Calculated properties

Crystal & Space group & System & Method & Remark & Direct multiphonon capture cross-section at 300 K (electron capture at charge +1) [cm²] \\
\hline
beta-Ga2O3 & C2/m & Pd on Ga's site, on the Ga site with 6 O neighbours at a mean 2.00 Å, net spin 0 μB at charge +1 and 1 μB at charge 0 & HISS + one-dimensional multiphonon theory with HSE06 coupling & from an extrapolated curve; other routes probably dominate; depends on where the coupling is taken; such values missed their lab check badly, and real capture can be far faster & 3.2e-18 \\